| crystal | space group | system | method | remark | result | measured |
|---|---|---|---|---|---|---|
| Ga10PdLa2 | I4/mmm | - | GGA-PBEsol | - | volume 19.1 Å³ per atom | - |
| WTa | P-1 | neutral vacant tungsten site (site 3 of 4), 32-atom cell | vdW-DF | - | density of states within about 0.4 eV of the Fermi level 0.764 states/eV per atom | - |
| La2SbSe | R-3m | (11-20) face, 8.9 Å film | HSEsol | doubtful: it includes the strain energy of another functional's geometry | surface energy 1.02 J/m² | - |
| K2TiF5 | Immm | (100) surface, 4.0 Å film | r²SCAN | - | mean distance to the nearest neighbour 2.059 Å; distance between the film's outermost nuclei 3.518 Å; shortest distance between two atoms 1.832 Å | - |
| MoWLa2C3 | Cm | - | GGA-PBEsol | - | elastic Debye temperature 393.1 K | - |
| Ga6InP4As3 | Cm | neutral vacant phosphorus site (site 2 of 4), 42-atom cell | N12 | - | calculated gap between filled and empty levels 0.000 eV | - |
| Bi6AuPd | R-3 | neutral bismuth on the gold site, 32-atom cell, from the pure elements | GGA-PBEsol | doubtful | formation energy 0.75 eV | - |
| Ag2CdSnS3Se | Cm | Cl substituting for S (site 1 of 2), 8.33% Cl | r²SCAN | - | lattice constant a 8.313 Å; lattice constant b 8.114 Å; lattice constant c 7.406 Å; mean distance from the doped site to its 4 nearest neighbours 2.776 Å; change in volume per atom 1.203 % | - |
| In3Se2S2 | C2/m | (010) face, 9.6 Å film | HSE | - | work function 4.69 eV | - |
| Ag2MgSiS4 | I-42m | (100) face, 8.2 Å film | HSE | - | calculated band gap 1.56 eV | - |
| BiAgPd6 | P4/mmm | - | SOGGA | - | volume 15.7 Å³ per atom | - |
| CaMgP | I4/mmm | (100) surface, 10.2 Å film | r²SCAN | - | work function 3.39 eV | - |
| AlGaIn2P4 | P3m1 | - | r²SCAN+D3(BJ) | - | calculated widest gap near the Fermi level 1.192 eV; calculated gap between filled and empty levels 1.192 eV | Al0.25Ga0.25In0.5P (alloy, F-43m): band gap = 2.25 eV (disordered alloy, at direct-indirect crossover composition) |
| CoW3B3 | Cmcm | - | HSE12s | - | density of states within about 0.4 eV of the Fermi level 0.303 states/eV per atom | - |
| Na2Li2RuO4 | C2/m | Hg substituting for Li, 1 in 6 | GGA-PBEsol | not the ground state; doubtful | calculated widest gap near the Fermi level 0.280 eV | - |
| Ga2InBP4 | Pm | - | PET-OMAD-S (machine-learned potential) | - | transverse speed of sound in a polycrystal 3.320 km/s; elastic Debye temperature 413.8 K | - |
| Y3PtPd2Sn3 | P-62m | (10-10) surface, 19.3 Å film | HSEsol | - | work function 3.19 eV | - |
| Sc2Cu2Sn | P4/mbm | - | GGA-PBEsol | - | volume 17.4 Å³ per atom | - |
| Hf2Ta3 | C2/m | - | HSE | - | calculated band gap 0.00 eV | - |
| AlIn5As4Sb2 | P1 | substitutional bismuth impurity at the antimony site (next to 1 Al and 3 In), 1 in 4 | r²SCAN | - | substitution energy 0.50 eV | - |
| AlPSe3 | C2/m | substitutional silicon impurity at the phosphorus site, 1 in 6 | LDA | - | calculated widest gap near the Fermi level 0.223 eV; calculated gap between filled and empty levels 0.000 eV | - |
| AlB2-type TiB2 | - | substitutional arsenic impurity at the titanium site, 1 in 8 | r²SCAN | - | substitution energy 8.08 eV | - |
| SnPd2BaSb | P4/nmm | (100) face, 4.7 Å film | r²SCAN | - | surface energy 0.71 J/m² | - |
| Al8Mn4ScHf | P4/mmm | - | rVV10 | - | magnetocrystalline anisotropy (positive for an easy axis) 0.008 meV/atom; magnetocrystalline anisotropy per volume (positive for an easy axis) 0.081 MJ/m³; orbital moment of the most magnetic element 0.047 μB; energy of mixing from ScMn2Al4 and HfMn2Al4 in the I4/mmm structure 3.107 meV/atom; Poisson's ratio (Hill average) 0.232; longitudinal speed of sound in a polycrystal 6.479 km/s | - |